Simulation summary

Task: estimate the r2SCAN+rVV10 with HSE06 band edges result for Fm-3m Pt(100) on Fd-3m MgSc2S4(100), fit 2 (remark: this method failed a lab check: a barrier's change between two metals on one substrate).
Answer: electron barrier 0.446 eV and hole barrier 2.16 eV

Task: estimate the r2SCAN+rVV10 result for tetragonal HgCdTe2(001) [zincblende (100)]/monoclinic Ag2SiS3(001).
Answer: work of separation 0.554 J/m², shortest distance across 2.81 Å and interface dipole -0.193 eV

Task: estimate the r2SCAN+rVV10 result for Pmmn CrSBr(001) on P63/mmc MoSe2(0001).
Answer: work of separation 0.220 J/m², shortest distance across 3.59 Å and interface dipole 0.253 eV

Q: What does r2SCAN+rVV10 give for cubic Pd(100)/tetragonal Cu2ZnGeSe4(001) (remark: this method failed a lab check: work of separation)?
A: The work of separation is 1.70 J/m².

Task: estimate the r2SCAN+rVV10 result for cubic Cu(111)/cubic SrSe(100).
Answer: shortest distance across 2.55 Å and interface dipole 2.08 eV

Q: What does r2SCAN+rVV10 give for orthorhombic ZrGe(110)/cubic NdPt2(110)?
A: The work of separation is 3.22 J/m², the shortest distance across is 2.58 Å and the contact potential is 0.0965 eV.

Task: estimate the r2SCAN+rVV10 with HSE06 band edges result for tetragonal SnO(001) on top of cubic CuBr(110).
Answer: valence offset (film less substrate) 0.556 eV and conduction offset (film less substrate) -1.39 eV

Q: What does r2SCAN give for TiZr4N5 (I4/m, tetragonal)?
A: The bulk modulus is 263 GPa.

Q: What does r2SCAN+rVV10 with HSE06 band edges give for cubic Ag(111)/cubic ZrCoBi(110), lattice match 3 (remark: this method failed a lab check: a barrier's change between two metals on one substrate)?
A: The electron barrier is 0.615 eV and the hole barrier is 0.680 eV.

Q: What does r2SCAN+rVV10 with HSE06 band edges give for orthorhombic LiB3O5(100) on top of cubic InP(110)?
A: The valence offset (film less substrate) is -5.33 eV and the conduction offset (film less substrate) is 1.71 eV.

Q: What does r2SCAN+rVV10 with HSE06 band edges give for trigonal MgBr2(0001) on top of orthorhombic Ca2SiO4(100)?
A: The valence offset (film less substrate) is -2.25 eV and the conduction offset (film less substrate) is -2.72 eV.

Q: What does r2SCAN+rVV10 give for cubic Sr3BiN(110)/tetragonal InGaSb2(100) [zincblende (110)]?
A: The work of separation is 0.731 J/m², the shortest distance across is 2.14 Å and the interface dipole is -2.81 eV.

Q: What does r2SCAN+rVV10 with HSE06 band edges give for tetragonal PtS(100) on top of trigonal CaZn2As2(0001)?
A: The valence offset (film less substrate) is -0.526 eV and the conduction offset (film less substrate) is -0.173 eV.

Q: What does r2SCAN+rVV10 with HSE06 band edges give for Pnma GeSe(100) on P63/m Ba4Ta2O9(0001)?
A: The valence offset (film less substrate) is -0.163 eV and the conduction offset (film less substrate) is -4.43 eV.

Task: estimate the r2SCAN result for the (100) surface of Y2Si (I4/mmm).
Answer: surface energy 1.09 J/m²

Q: What does r2SCAN give for GaAuK (Pnma, orthorhombic)?
A: The density is 7.08 g/cm³, the energy above competing phases is 83 meV/atom, the cohesive energy is 2.63 eV/atom and the states at Fermi level is 0.57 per eV per atom.